DFT results

| formula | symmetry | system | method | remark | result |
|---|---|---|---|---|---|
| Cs₃BrCl₂ | Cmcm | - | DFT (PBEsol) | - | total (electronic + ionic) dielectric constant 6.2 |
| Al6P5As | P3m1 | at 1 GPa | r2SCAN meta-GGA | - | theoretical VBM–CBM gap 1.60 eV |
| CuInW2O8 | C2/c | - | mBEEF | doubtful: it includes the strain energy of another functional's geometry | heat of formation -1.96 eV atom⁻¹ |
| NbTaCN | Imm2 | - | MACE-MPA-0 (machine-learned potential) | - | bulk modulus B0 341 GPa |
| Mg2AgZn2Hg | C2/m | - | DFT (PBEsol) | - | volume 17.9 Å³/atom |
| CsGeF₃ | R3c | - | r2SCAN meta-GGA | - | harmonic mean of the directional hole effective masses 1.407 mₑ |
| Au₂RbCs₃P₂ | Pm | biaxially strained by -3% in the (001) plane | r2SCAN0 | - | theoretical minimum direct band gap 2.182 eV |
| Sn2SiGe5 | Cm | +2% biaxial strain in the (001) plane | GFN1-xTB (tight binding) | without LO-TO splitting | maximum zone-center phonon frequency (no LO-TO splitting) 333 cm^-1 |
| Ga₃InP₃Sb | R3m | - | r2SCAN meta-GGA | - | theoretical VBM–CBM gap 0.00 eV |
| VRbTe₃ | C222₁ | - | DFT (PBEsol) | - | average DOS within approximately ±0.2 eV of the Fermi level 0.273 states/eV per atom; G_VRH 10.51 GPa; Hill-averaged Young's modulus 27.12 GPa; Poisson's ratio from the Hill-averaged bulk and shear moduli 0.290; longitudinal sound velocity vl (polycrystalline) 2.514 km s⁻¹; transverse sound velocity vt of the polycrystalline aggregate 1.367 km s⁻¹ |
| Nb3ReS8 | R3m | - | PBEsol+SOC | - | theoretical minimum direct band gap 0.346 eV |
| Mo₆BGe₂ | P-31m | - | DFT-LDA | - | average DOS within approximately ±0.4 eV of the Fermi level 0.754 states/eV per atom; maximum phonon frequency at Γ (simulation cell) 722.5 cm^-1 |